Simulation summary

Calculations on ZrTiVMn₃ (space group P6₃mc) with r2SCAN yield a largest atomic magnetic moment of 2.71 μB, a saturation magnetic polarisation J_s of 0.43 T and an absolute value of the spin polarization at E_F of 17 %.
With r2SCAN, we obtain for NiTi₆N₇ (space group P2₁/m) a shear modulus of 103 GPa and an elastic modulus of 273 GPa.
Calculations on CrSnSeO₄ (space group R3̄m) with r2SCAN+U+rVV10 (remark: the magnetic order is undecided) yield a largest atomic magnetic moment of 2.45 μB, a saturation magnetic polarisation J_s of 0.39 T, an absolute value of the spin polarization at E_F of 1 % and an energy of the lowest non-ferromagnetic order relative to the ferromagnetic state of 0.0 meV per magnetic atom.
With r2SCAN, we obtain for Fe3ReO8 (space group P1) a K_0 of 29 GPa.